| Formula | Space group | Case | Method | Result |
|---|---|---|---|---|
| Cu2 Ir1 Mg8 | C2/m | Mössbauer hyperfine parameters of 193Ir | DFT-r2SCAN | quadrupolar splitting for Ir -0.86 mm/s; principal component of the electric field gradient at the iridium site -5.37 ×10²¹ V/m²; η of the EFG at Ir 0.50 |
| Al2 Au1 Co1 | P4/mmm | Mössbauer hyperfine parameters of 197Au | DFT-r2SCAN | quadrupolar splitting for Au -1.28 mm/s; principal component of the electric field gradient at the gold site -12.1 ×10²¹ V/m²; η of the EFG at Au 0.00 |
| Au1 Cu3 | P6$_3$/mmc | Mössbauer hyperfine parameters of 197Au | DFT-r2SCAN | quadrupolar splitting for Au 0.40 mm/s; principal component of the electric field gradient at the gold site 3.79 ×10²¹ V/m²; η of the EFG at Au 0.00 |
| Au2 La1 Pd5 | I4/mmm | Mössbauer hyperfine parameters of 197Au | DFT-r2SCAN | quadrupolar splitting for Au -0.04 mm/s; principal component of the electric field gradient at the gold site -0.37 ×10²¹ V/m²; η of the EFG at Au 0.00 |
| Y11Ir4In9 | Cmmm | 193Ir Mössbauer spectrum | DFT-r2SCAN | quadrupolar splitting for Ir 5.79 mm/s; principal component of the electric field gradient at the iridium site 36.4 ×10²¹ V/m²; η of the EFG at Ir 0.44 |
| AuGeTe2 | Pmm2 | 197Au Mössbauer spectrum | r²SCAN+rVV10 | quadrupolar splitting for Au 0.07 mm/s |
| MnNiAu | Cmcm | 197Au Mössbauer spectrum | DFT-r2SCAN | quadrupolar splitting for Au 0.71 mm/s; principal component of the electric field gradient at the gold site 5.96 ×10²¹ V/m²; η of the EFG at Au 0.86 |
| MgIr4Sn6 | I-42m | 193Ir Mössbauer spectrum | DFT-r2SCAN | quadrupolar splitting for Ir 0.66 mm/s; principal component of the electric field gradient at the iridium site 4.15 ×10²¹ V/m²; η of the EFG at Ir 0.43 |
| Ir1 Sn2 Ti6 | P$\bar{6}$2m | Mössbauer hyperfine parameters of 193Ir | DFT-r2SCAN | quadrupolar splitting for Ir 7.21 mm/s; principal component of the electric field gradient at the iridium site 46.7 ×10²¹ V/m²; η of the EFG at Ir 0.04 |
| Ag5 Au2 Zn4 | C2/m | Mössbauer hyperfine parameters of 197Au | DFT-r2SCAN | quadrupolar splitting for Au -0.67 mm/s; principal component of the electric field gradient at the gold site -6.22 ×10²¹ V/m²; η of the EFG at Au 0.30 |
| Au1 Ge2 Ir1 La1 | P4/nmm | Mössbauer hyperfine parameters of 197Au | DFT-r2SCAN | quadrupolar splitting for Au -0.59 mm/s; principal component of the electric field gradient at the gold site -5.54 ×10²¹ V/m²; η of the EFG at Au 0.00 |
| B1 Ir1 | P6$_3$/mmc | Mössbauer hyperfine parameters of 193Ir | DFT-r2SCAN | quadrupolar splitting for Ir -2.62 mm/s; principal component of the electric field gradient at the iridium site -17.0 ×10²¹ V/m²; η of the EFG at Ir 0.00 |